Sc2S in P-3m1, No. 164 was studied in AM05, where its formation energy from the elements equals -1.25 eV per atom.

Within HSE, Sc2NbVO7 in Cm, No. 8 is found to have a calculated band-gap energy of 3.03 eV.